With DFT-HSE06, we obtain for a selenium interstitial (Se$_{\mathrm{i}}$) in AgCuGa$_2$Se$_4$ in I$\bar{4}$ a transition level above valence band (+1/0) of 0.06 eV and a transition level below conduction band (+1/0) of 1.25 eV.
With DD-RSH-CAM, we obtain for oxygen incorporated on the phosphorus sublattice (O$_{\mathrm{P}}$) in Sr$_3$P$_{14}$ in P2$_1$/c (site 4e at 0.25 0.0 0.68) a transition level above valence band (+1/0) of 1.85 eV, a transition level below conduction band (+1/0) of 0.90 eV, a transition level above valence band (0/-1) of 1.85 eV, a transition level below conduction band (0/-1) of 0.90 eV, a transition level above valence band (-1/-2) of 2.03 eV and a transition level below conduction band (-1/-2) of 0.72 eV.
Calculations on chlorine incorporated on the oxygen sublattice (Cl$_{\mathrm{O}}$) in Li$_2$Mg$_2$(SO$_4$)$_3$ in Pbcn (site 8d at 0.06 0.45 0.64) with r2SCAN with HSE06 band edges yield a transition level above valence band (0/-1) of 3.95 eV and a transition level below conduction band (0/-1) of 3.82 eV.
With r2SCAN with HSE06 band edges, we obtain for an oxygen interstitial (O$_{\mathrm{i}}$) in hexagonal InGaO$_3$ in P6$_3$/mmc a transition level above valence band (+2/+1) of 0.45 eV, a transition level below conduction band (+2/+1) of 2.83 eV, a transition level above valence band (+1/0) of 1.13 eV, a transition level below conduction band (+1/0) of 2.14 eV, a transition level above valence band (0/-2) of 2.65 eV and a transition level below conduction band (0/-2) of 0.63 eV.
With r2SCAN with HSE06 band edges, we obtain for nitrogen incorporated on the oxygen sublattice (N$_{\mathrm{O}}$) in tin(IV) sulfite in P2$_1$/c (site 4e at 0.37 0.65 0.58) a transition level above valence band (0/-1) of 2.52 eV and a transition level below conduction band (0/-1) of 1.85 eV.
With r2SCAN with HSE06 band edges, we obtain for carbon incorporated on the oxygen sublattice (C$_{\mathrm{O}}$) in parawollastonite (calcium metasilicate) in P2$_1$/c (site 4e at 0.27 0.12 0.39) a transition level above valence band (-1/-2) of 5.24 eV and a transition level below conduction band (-1/-2) of 1.47 eV.
With DD-RSH-CAM, we obtain for lithium incorporated on the magnesium sublattice (Li$_{\mathrm{Mg}}$) in magnesium germanium nitride in Cm (site 2a at 0.25 0 0.75) (remark: further charges may be stable) a transition level above valence band (0/-1) of 1.27 eV and a transition level below conduction band (0/-1) of 2.13 eV.
Calculations on the germanium–magnesium complex (Ge$_{\mathrm{Si}}$–Mg$_{\mathrm{Si}}$) in 4H-silicon carbide with DFT-r2SCAN yield a transition level above valence band (+1/0) of 0.03 eV, a transition level above valence band (0/-1) of 0.44 eV and a transition level above valence band (-1/-2) of 0.93 eV.
With DFT-HSE06, we obtain for nitrogen incorporated on the tellurium sublattice (N$_{\mathrm{Te}}$) in ZrOTe in P4/nmm a transition level above valence band (+1/-1) of 0.63 eV and a transition level below conduction band (+1/-1) of 0.66 eV.
Calculations on interstitial F in SrTe2F10 in C2/c with r2SCAN+rVV10 with HSE06 band edges yield a transition level above valence band (0/-1) of 3.04 eV and a transition level below conduction band (0/-1) of 3.51 eV.
Calculations on aluminum incorporated on the germanium sublattice (Al$_{\mathrm{Ge}}$) in BeZnGe$_2$As$_4$ in I$\bar{4}$2m with DFT-HSE06 yield a transition level above valence band (0/-1) of 0.02 eV and a transition level below conduction band (0/-1) of 0.44 eV.
With DFT-HSE06, we obtain for a tin interstitial (Sn$_{\mathrm{i}}$) in TiSnO$_3$ in P2$_1$/m (remark: further charges may be stable) a transition level above valence band (+4/+2) of 1.19 eV, a transition level below conduction band (+4/+2) of 1.90 eV, a transition level above valence band (+2/+1) of 1.96 eV, a transition level below conduction band (+2/+1) of 1.13 eV, a transition level above valence band (+1/0) of 2.48 eV and a transition level below conduction band (+1/0) of 0.61 eV.
Calculations on antisite selenium on the antimony sublattice (Se$_{\mathrm{Sb}}$) in BaSb$_2$Se$_4$ in P2$_1$/c (site 4e at 0.01 0.51 0.36) with DFT-HSE06 yield a transition level above valence band (+1/-1) of 0.71 eV and a transition level below conduction band (+1/-1) of 0.93 eV.
With DD-RSH-CAM, we obtain for S on Al's site in Al2CS in I-42d a transition level above valence band (0/-1) of 2.03 eV and a transition level below conduction band (0/-1) of 0.88 eV.
Calculations on Pb vacancy in galena (PbS) in Fm-3m with r2SCAN+rVV10 with HSE06 band edges yield a transition level above valence band (0/-1) of 0.00 eV, a transition level below conduction band (0/-1) of 0.80 eV, a transition level above valence band (-1/-2) of 0.00 eV and a transition level below conduction band (-1/-2) of 0.80 eV.
Calculations on antisite cadmium on the antimony sublattice (Cd$_{\mathrm{Sb}}$) in CdSiSb$_2$ in I$\bar{4}$2d with r2SCAN+rVV10 with HSE06 band edges yield a transition level above valence band (+1/0) of 0.35 eV, a transition level below conduction band (+1/0) of 0.59 eV, a transition level above valence band (0/-1) of 0.41 eV and a transition level below conduction band (0/-1) of 0.53 eV.